Task: estimate the r2SCAN result for Sn2BaSb2 (space group R-3m).
Answer: net moment 0.0 μB/atom

Task: estimate the r2SCAN result for Zn2BaSi2 (space group I4/mmm).
Answer: net moment 0.0 μB/atom

Q: What does HSEsol give for BiCaK (space group F-43m)?
A: The net moment is 0.0 μB/atom.

Q: What does PBE+U give for V4Mn3LaO12 (space group C2/m) (remark: the magnetic order is undecided)?
A: The net moment is 0.5 μB/atom.

Q: What does r2SCAN+rVV10 give for Mg2PbSe3 (space group P-3m1)?
A: The net moment is 0.0 μB/atom.

Task: estimate the r2SCAN+D4 result for Zn2GaSbN4 (space group Pmn21).
Answer: net moment 0.0 μB/atom

Task: estimate the r2SCAN result for MnSr2NaH6 (space group Fm-3m).
Answer: net moment 0.0 μB/atom

Task: estimate the r2SCAN+U result for FeSbO4 (space group Cm).
Answer: net moment 0.3 μB/atom

Q: What does PBE give for OsIr3Be4 (space group Cmmm)?
A: The net moment is 0.0 μB/atom.

Task: estimate the r2SCAN+rVV10 result for Ba2H3Cl (space group P-3m1).
Answer: net moment 0.0 μB/atom

Q: What does r2SCAN give for CrSc2MnO7 (space group C2/m)?
A: The net moment is 0.5 μB/atom.

Q: What does r2SCAN+D4 give for SbBO3 (space group Pc)?
A: The net moment is 0.0 μB/atom.

Q: What does r2SCAN give for AlPdY (space group Pnma)?
A: The net moment is 0.0 μB/atom.

Q: What does r2SCAN give for Be2Ti5B4 (space group Imm2)?
A: The net moment is 0.0 μB/atom.

Q: What does r2SCAN+U give for FeRb2F6 (space group I4/mmm) (remark: the magnetic order is undecided)?
A: The net moment is 0.4 μB/atom.

Task: estimate the PBE result for Hf2CeO6 (space group P4_2/mnm).
Answer: net moment 0.0 μB/atom